Crystal & Symmetry & System & Theory & Remark & Result \\
\hline
TaN(100) (cubic, clean, distorted) & - & Mo atom (bonded to O and 4 Cl, and to N and Ta of the surface) of intact adsorbed MoOCl4, coverage 0.65 per nm² & RPBE ΔSCF on r2SCAN+rVV10 geometries & its lab check passed, but had no case like this; the thin slab distorts; the surface is metastable, as it has a lower form; partly dissociated, with a bond stretched by over 18%; the slab is probably too thin, so it may be 0.4 eV off; its calibration, in a metal, may not carry over; at best metastable, as a reacted form is lower; less sure for a transition metal in a compound & binding energy of the Mo 3d5/2 photoemission line (zero at the Fermi level, calibrated using one measured line) 228.36 eV \\
reaction Rh(acac)3(g) + 3/2 chd(g) → Rh(s) + 3 Hacac(g) + 3/2 C6H6(g) & - & Hacac: acetylacetone (enol), acac: acetylacetonate, chd: 1,3-cyclohexadiene & optB88-vdW//rev-vdW-DF2 & this method missed its lab check, putting depositions too far uphill & ΔE_rxn (electronic) -0.79 eV; free energy change of the reaction at 200 °C, 1 bar of each gas -2.62 eV; free energy change of the reaction at 300 °C, 1 bar of each gas -2.96 eV; free energy change of the reaction at 400 °C, 1 bar of each gas -3.29 eV \\
zinc-blende GaAs & F-43m & S on As's site next to a vacancy of Ga, charge 0, spin 1, about Cs symmetry, nucleus: As with 4 Ga at 2.45 to 2.48 Å, 4.09 Å from the atom with the most spin, mean of 2 alike & PBEsol on HSE06 geometries & the ground state is unsure & quadrupole coupling constant e²qQ/h of ⁷⁵As 10.1 MHz; atomic spin population (Voronoi partitioning) 0.045 electrons \\
SrF2(111) surface & - & reaction Sr* + 2 F* + 2 HCOOH(g) → Sr vacancy + Sr(HCOO)2(g) + 2 HF(g) at a top Sr atom (originally bonded to 7 F), 1.29 nm² cell & RPBE//r2SCAN+rVV10 & r2SCAN+rVV10 missed its lab check on which materials etch & overall reaction energy per atom removed 4.53 eV \\
a-Al2SiO5 & - & reaction Al-O + NH3 → Al-NH2 + H-O of one molecule with one Al-O bond, at one 1.8 Å bond picked as typical, with the attacked Al bonded to 4 O, and the leaving O to 1 Si and 2 Al at angles of 92° and 138° to the bond, at the transition state & r2SCAN+rVV10 & a learned potential made the glass; other bonds change too & Al–O distance (attacked atom to leaving atom) 2.91 Å; r(Al_attacked–N_molecule) 1.91 Å; N(molecule)–H(transferred) distance 1.53 Å; distance between the leaving-group oxygen and the transferring hydrogen 1.00 Å \\
amorphous HfO2 with a surface fluorine density of 6.7 nm⁻² & - & surface Hf atom (bonded to 6 O, and to F of the adsorbate; 3.7 Å below the adsorbate-free surface's top heavy atom) beside intact adsorbed SiF4, coverage 0.84 per nm² & HSE06 ΔSCF on r2SCAN+rVV10 geometries & its lab check passed, but had no case like this; one small patch, and a learned potential made the glass; the surface is metastable, as it has a lower form; its calibration, in a metal, may not carry over; a bond of the surface opens; less sure for a transition metal in a compound & E_B(Hf 4f7/2) (adsorbate-free surface E_vac = 0, calibrated to one experimental line) 22.29 eV \\
third transition state in the aqueous cleavage of the Si-F bond of Si(OH)3-F by water & - & 2 further explicit waters, in pure water, associative path; at this point: Si-F breaks and 2 H transfers & B3LYP-D4/C-PCM & - & r(Si–F_leaving) 2.120 Å; unsigned wavenumber of the imaginary mode 192 cm-1 \\
CH2N adsorbed on the Si-terminated Mo3Si(110) surface precovered with 17.7 Si atoms/nm² & - & 1.35 nm² cell & RPBE//rev-vdW-DF2 & the same calculation in rev-vdW-DF2 missed its lab check on clean surfaces; the surface itself rearranges; the layer rearranges into a higher form than its reference, and a lower one may exist; the search may have missed a lower arrangement of the layer & ΔE_form with CH4, NH3 and H2 gases as the energy reference 1.64 eV; change in adsorption energy relative to the clean surface (positive = weaker binding) -0.14 eV \\
IrF4_ads on iridium (100) & - & - & detailed balance with unit sticking on optB88-vdW//rev-vdW-DF2 & the same calculation in rev-vdW-DF2 missed its lab check on binding energies & log10 k_des (s⁻¹) at 200 °C -15.5; log10 k_des (s⁻¹) at 300 °C -9.8; log10 k_des (s⁻¹) at 400 °C -5.8 \\
In-Ga-Zn oxide (amorphous, 2:1:3 metal atomic ratio) & - & Zn atom (bonded to 4 O; 3.26 Å from the defect) at an O vacancy holding one H (charge -1; as H on metal; the missing O was bonded to 1 In and 2 Zn; nearest metals Zn at 1.2 Å, In at 1.8 Å, Zn at 2.0 Å, Zn at 3.2 Å and Zn at 3.3 Å) & HSE06 on r2SCAN geometries & such values missed their lab check; a learned potential made the glass; it may ionize in a larger cell; metals trap two of the electrons, and in HSE06 such forms are almost never as stable as charge +1 & QCC C_Q for Zn-67 -30.5 MHz \\
B1 PbS & - & iron interstitial defect (Fe_i) & r2SCAN+rVV10 with HSE06 band edges & a lower state may be missing; a further charge may be stable; this method missed its lab check & lowest stable defect charge state 0.00 e \\
amorphous GaZnO_x (Ga/Zn = 1/5) & - & Zn atom (bonded to 4 O; 3.87 Å from the defect) at an O vacancy holding one H (charge +1; as H on metal; the missing O was bonded to 4 Zn; nearest metals Zn at 1.9 Å, Zn at 2.0 Å, Zn at 2.0 Å, Zn at 2.4 Å and Zn at 3.1 Å) & LAK on r2SCAN geometries & such values missed their lab check; a learned potential made the glass & QCC C_Q for Zn-67 -14.0 MHz \\
CdTe & - & cadmium-site molybdenum (MoCd), net spin 2 μB at charge +2 and 3 μB at charge +1 & DFT-r2SCAN & such values missed their lab check & lattice relaxation energy in charge state +2, starting from the relaxed structure of charge state +1 0.31 eV; Huang–Rhys factor for lattice relaxation after the charge-state change +1 → +2, evaluated in charge state +2 37; effective phonon energy ħΩ in charge state +2, along the +2/+1 configuration coordinate 8 meV; lattice relaxation energy in charge state +1, starting from the relaxed structure of charge state +2 0.30 eV; Huang–Rhys factor for lattice relaxation after the charge-state change +2 → +1, evaluated in charge state +1 35; effective phonon energy ħΩ in charge state +1, along the +2/+1 configuration coordinate 8 meV \\
tetragonal (P42/nmc) HfO2 with Gd on 6.25% of the cation sites and compensating vacancies on 1.56% of the O sites & - & clamped to the polar phase's (001) plane at -1% biaxial strain, in its own lowest orientation, one quasi-random Hf30Gd2O63 cell & DFT-PBEsol & not checked against measurements; the tetragonal cell is distorted, and is tetragonal only on average & middle pseudocubic lattice parameter 5.111 Å \\
3C polytype of SiC (F-43m) with zinc substituting for 6.25% of the carbon at a dopant density of 3.0×10²¹ cm⁻³ & - & periodic array of neutral dopants, at the undoped r2SCAN lattice, no spin-orbit coupling & TASK on r2SCAN geometries & not checked against measurements & magnetic moment per dopant atom 2 Bohr magnetons; Zn magnetic moment 0.41 Bohr magnetons; magnetic moment on the nearest neighbors of Zn 0.42 Bohr magnetons \\
AlSc & Pm-3m & iridium diffusion via vacancies, on Sc's site, paired with a vacancy of Sc & DFT-r2SCAN & - & iridium Bader net charge in the minimum-energy state -4.09 e; magnetic moment of Ir in the lowest-energy state 0 Bohr magnetons; defect relaxation volume in the ground state -18.7 Å³; d_min(Ir-Al) in the lowest-energy configuration 2.59 Å; d_min(Ir-Sc) in the lowest-energy configuration 3.35 Å \\
surface reaction AlF2I* → AlF2* + I* on aluminum-terminated D023-ZrAl3(110) & - & - & harmonic transition-state theory on r2SCAN+rVV10//rev-vdW-DF2 & the same calculation in rev-vdW-DF2 missed its lab check on barriers & log10(k_f/s⁻¹) at 200 °C 11.7; log10(k_f/s⁻¹) at 300 °C 11.9; log10(k_f/s⁻¹) at 400 °C 12.0; log10 of the backward rate constant in site⁻¹ s⁻¹ at 300 °C and unit coverages 11.6; log10 of the reaction probability per gas-surface collision at 300 °C 0.0 \\
clean InN(000-1)-(2×2) surface with In adatoms & - & reaction C3H8(g) → CH(CH3)2* + H* (dissociative adsorption; CH(CH3)2 goes to the In adatom and H to the N rest atom) at an adatom and the nearest rest atom (bare In and bare N), 1.30 nm² cell & RPBE//r2SCAN+rVV10 & r2SCAN+rVV10 missed its lab check on barriers; a spin crossing wasn't calculated & barrier height referenced to the adsorbed state 0.59 eV; ΔE‡ measured from the infinitely separated reactants 0.83 eV; energy barrier of the reverse step 2.48 eV; maximum uphill energy along the reaction pathway, from any state to any later one 0.83 eV \\
amorphous GaZnO_x (Ga/Zn = 1/1) & - & O atom (bonded to 1 Ga and 2 Zn; 1.73 Å from the defect) at interstitial H (charge +1; as a hydroxyl; nearest metals Ga at 2.4 Å, Ga at 2.5 Å, Zn at 2.8 Å, Zn at 2.8 Å and Ga at 3.0 Å) & DFT-r2SCAN & such values missed their lab check; a learned potential made the glass & ¹⁷O quadrupolar coupling constant C_Q 2.68 MHz; η (EFG) 0.28 \\
Ru & Fm-3m & in tension along [221], other stresses relaxed & DFT-r2SCAN & - & minimum acoustic wave modulus ρv_min² (2.5% strain in tension) 115.6 GPa \\
amorphous InGaO_x (In/Ga = 2/1) & - & O atom (bonded to 2 In and 1 Ga; 3.95 Å from the defect) at interstitial H (charge -1; as a hydroxyl; nearest metals Ga at 2.4 Å, In at 2.5 Å, In at 2.7 Å, In at 2.9 Å and In at 3.0 Å) & HSE06 on r2SCAN geometries & such values missed their lab check; a learned potential made the glass; the structure isn't a minimum in HSE06; it may ionize in a larger cell; metals trap two of the electrons, and in HSE06 such forms are almost never as stable as charge +1 & ¹⁷O quadrupolar coupling constant C_Q 5.38 MHz \\
pristine Si(100) in the p(2×2) buckled-dimer reconstruction after an uptake of 3.4 Br atoms nm⁻² & - & recoil ejection of SiBr from the surface, kick along the outward normal to the group SiBr as a whole, which has 3 Si-Si bonds to the surface and whose Si lies 2.08 Å below the highest atom, 1.18 nm² cell at 0 K & DFT-r2SCAN & Bader's method divides the host's own bonds unreliably & initial Bader charge of the Si recoil atom 0.64 e; average QTAIM charge of the Si atoms directly bonded to it before the impulse 0.18 e \\
amorphous In-Ga oxide (In:Ga = 3:1) & - & O atom (bonded to 3 In; 3.39 Å from the defect) at interstitial H (charge -1; as a hydroxyl; nearest metals In at 2.6 Å, In at 2.6 Å, In at 2.9 Å, In at 3.2 Å and In at 3.5 Å) & DFT-r2SCAN & such values missed their lab check; a learned potential made the glass; metals trap two of the electrons, and in HSE06 such forms are almost never as stable as charge +1 & ¹⁷O quadrupolar coupling constant C_Q 6.79 MHz; η (EFG) 0.46 \\
Sb-substituted 2H-MoSe2 (P63/mmc, 6.25% of the Se sublattice, 2.0×10²¹ dopants/cm³) & - & bulk layered crystal, periodic array of neutral dopants, at the undoped r2SCAN+rVV10 lattice, no spin-orbit coupling & HSE06 on r2SCAN+rVV10 geometries & not checked against measurements; unreliable, as the coarse k-mesh may polarize the carriers falsely & spin splitting at the top of the valence band (E_minority − E_majority) 0.032 eV; E_c(minority spin) − E_c(majority spin) 0.066 eV \\
OH⁻-induced splitting of the Sn–N bond in the oxidized tin nitride surface model SnF3-NHSn(OH)3 under aqueous conditions & - & 3 further explicit waters, etchant at 1 mol/L, hydrolysis & PBE0-D3(BJ)/SMD//B3LYP-D4 & this method missed its lab check; no saddle was found, so a constrained structure stands in for it; includes the metal's uptake of water; the metal may hold too few waters; forms with a further bridge, which can be much lower, were left out & ΔG‡ (Sn–N cleavage, 25 °C, vs. separated reactants) -143.5 kJ mol⁻¹ \\
one O atom on free-standing monolayer h-BN with a divacancy & - & where it lands & r2SCAN+rVV10 & - & out-of-plane distance from the sheet's midplane 0.03 Å; QTAIM charge of O -1.59 e; PAW-sphere magnetic moment of O 0.00 Bohr magnetons; shortest distance between the guest O and the B atoms of the sheet 1.38 Å; largest sheet-atom displacement 0.45 Å; total magnetic moment μ_tot (spin contribution) 0.00 Bohr magnetons \\
ZnO & - & lithium interstitial defect next to zinc-site silver (Li_i–Ag_Zn), in its lowest form at each charge & DFT-r2SCAN & not checked against measurements & relaxation volume (charge state +1, electron reservoir at the VBM) 12.4 Å³; relaxation volume ΔV_rel of the +1 charge state, Fermi energy at the conduction band edge 14.0 Å³; change in formation energy per unit tensile biaxial strain in the (001) plane for charge state +1 with the Fermi level at the valence band maximum -90 meV/%; strain derivative of the defect formation energy for uniaxial stress along [100] (tensile strain positive), charge state +1, E_F at the VBM, minimum over defect orientations -41 meV/%; max ∂E_form/∂ε for [100] uniaxial stress, tension positive, maximum taken over orientations, charge state q = +1, ε_F = VBM -15 meV/% \\
hydroxylated anatase TiO2(001), with 4.7 terminal OH per nm² & - & O atom (in C6H18N3O3Ti; bonded to O and C, and to Ti of the surface) of the adsorbed product of the step O-Ti(NMe2)3* + O3 → O-Ti(NMe2)2(NMeCH2-OOOH)* (earlier: Ti(NMe2)4 binds at O-H and loses NMe2 as HNMe2), coverage 0.78 per nm² & r2SCAN ΔSCF on r2SCAN+rVV10 geometries & its lab check passed, but had no case like this; the real surface's full reconstruction is left out; the product may have lower forms & initial-state part of BE(O 1s) − BE(substrate O 1s) 2.17 eV \\
hydroxylated α-cristobalite SiO2(101) (single silanols, 4.9 OH/nm²) & - & band of the symmetric C-H stretch of CH3 bonded to Si (3 modes per cell) at the reacting site before the step O-SiMe3* + GaMe3 → O-GaMe2* + SiMe4 (earlier: SiMe3(NMe2) binds at O-H and loses NMe2 as HNMe2), 1.6 nm² cell & DFT-PBEsol & not checked against measurements; rough, from few k-points & total in-plane IR intensity per cell (both components added) 6.9 km/mol \\
In-Ga-Zn oxide (amorphous, 1:1:2 metal atomic ratio) & - & O atom (bonded to 2 Ga and 1 Zn; 3.12 Å from the defect) at interstitial H (charge -1; as H on metal; nearest metals Zn at 1.7 Å, Ga at 1.7 Å, Zn at 2.6 Å, Ga at 3.2 Å and In at 3.3 Å) & DFT-r2SCAN & not checked against measurements; a learned potential made the glass; usually not the lowest form at this charge; includes a lasting rearrangement of the glass; without the cell's charged background, about 0.2 eV higher per unit of positive charge; with the core hole its sign may differ & initial-state O 1s binding energy relative to the average for oxygen in the defect-free film -0.12 eV; change in the atom's initial-state O 1s binding energy on introducing the defect -0.25 eV \\
GaN & - & gallium-site germanium next to gallium-site iron (GeGa–FeGa), charge +1, spin 5/2, about Cs symmetry & PBEsol on HSE06 geometries & - & total net spin on iron atoms 3.83 electrons; total net spin on gallium atoms 0.17 electrons; total net spin on germanium atoms 0.01 electrons; total net spin on nitrogen atoms 0.99 electrons \\
isolated gold adatom on the (0001) surface of cobalt subjected to 3% tensile biaxial strain & - & - & transition-state theory on RPBE & not checked against measurements; only a scale, as the barrier is under 3 kT & hop frequency per pathway in the easiest direction at 100 °C 7.4e+10 s⁻¹; hop frequency per pathway in the easiest direction at 250 °C 1.6e+11 s⁻¹; hop frequency per pathway in the easiest direction at 400 °C 2.4e+11 s⁻¹ \\